Simulation summary

Task: estimate the r2SCAN+rVV10 with HSE06 band edges result for a CaIn2P2(0001) (P63/mmc)/Ag2BaGeS4(100) (I-42m) junction.
Answer: valence band offset ΔEv (positive if lower in the substrate) 0.66 eV and conduction band offset ΔEc (positive if lower in the substrate) 0.17 eV

Task: estimate the DFT-HSE06 result for Ga in place of Si at the interface of Er3Si5(0001) on Si(111) (1.3×10¹⁴ per cm²) (remark: a nearly equal site gives another shift; an idealized interface; the same calculation in r2SCAN failed its lab check).
Answer: energy with respect to the main interfacial site when replacing Si in the silicon interior 1.02 eV, ΔE (substituting for Si in Si atomic layer 3, relative to the main interface site) 0.40 eV, relative energy (Si site in the 2nd Si atomic layer vs. main interface site) 0.00 eV, energy for Si-site substitution in the second Er3Si5 atomic layer with respect to the main interfacial site 0.04 eV and dopant energy on the Si sublattice deep inside Er3Si5, relative to the primary interface site -0.11 eV

Task: estimate the r2SCAN with HSE06 band edges result for crystalline Hf3NbC4 in contact with amorphous HfO2 (remark: a learned potential made the glass; doubtful).
Answer: Schottky barrier to the valence band 3.864 eV

In the lab, Ca on GaAs shows a Schottky barrier for electrons of 0.56 eV (300 K, n-type, highest reported value).
Q: What does r2SCAN with HSE06 band edges give for Ca on a GaAs(001) substrate (remark: this method failed a lab check: a barrier's change between two contacts on one III–V crystal; this method failed a lab check: a barrier's change between two nitrides or other such compounds on Si or Ge)?
A: The Schottky barrier to the conduction band is -0.07 eV and the Schottky barrier to the valence band is 1.30 eV.

Task: estimate the r2SCAN+rVV10 result for GaN(11−20) with a Sb(0001) overlayer.
Answer: metal–substrate distance 2.21 Å

Task: estimate the DFT-r2SCAN result for HfB2 on a 3C-SiC(110) substrate.
Answer: areal energy density of the interface 3.07 J/m2

Q: What does r2SCAN+rVV10 with HSE06 band edges give for GaGeTe on phosphorene (remark: this method failed a lab check: barrier for holes)?
A: The valence band offset ΔEv (positive if lower in the top layer) is 0.005 eV.

Q: What does r2SCAN with HSE06 band edges give for TiNi2Ga on an AlN(0001) substrate (remark: this method failed its lab check)?
A: The Schottky barrier to the conduction band is 2.46 eV and the Schottky barrier to the valence band is 3.14 eV.

Q: What does r2SCAN+rVV10 with HSE06 band edges give for an Ag2SiS3(001) (P21/c)/BaZrO3(100) (Pm-3m) junction?
A: The valence band offset ΔEv (positive if lower in the substrate) is 1.70 eV and the conduction band offset ΔEc (positive if lower in the substrate) is -0.47 eV.

Task: estimate the r2SCAN with hybrid band edges result for amorphous Hf0.7B0.3O1.59N0.18 on GaN (remark: a learned potential made the glass).
Answer: hole barrier height 0.569 eV

Task: estimate the r2SCAN+rVV10 result for Sb2Se3(100) (Pnma) on a SrZnF4(001) (I41/a) substrate.
Answer: W_sep 0.26 J/m2, shortest nearest-neighbour distance across the interface 2.81 Å and interface dipole barrier -0.36 eV

Task: estimate the r2SCAN+rVV10 with HSE06 band edges result for SrF2(111) with a K(110) overlayer.
Answer: Schottky barrier to the conduction band 1.40 eV

Q: What does DFT-r2SCAN give for AuCu3 on a SiGe(110) substrate?
A: The areal energy density of the interface is 0.83 J/m2.

Q: What does r2SCAN+rVV10 with dielectric-dependent hybrid r2SCAN band edges give for P-4m2 AlInAs2(100) [zincblende (110)] on F-43m CuBr(110) (remark: not checked against measurements)?
A: The valence band offset ΔEv (positive if lower in the substrate) is 0.96 eV and the conduction band offset ΔEc (positive if lower in the substrate) is -0.12 eV.

Task: estimate the r2SCAN+rVV10 result for Cmcm SnSe(010) on R-3m B6O(10-11).
Answer: W_sep 1.85 J/m2, shortest nearest-neighbour distance across the interface 2.03 Å and interface dipole barrier -1.58 eV

Q: What does r2SCAN+rVV10 with HSE06 band edges give for a bilayer with arsenene on top of PtO2?
A: The conduction band offset ΔEc (positive if lower in the bottom layer) is 0.964 eV.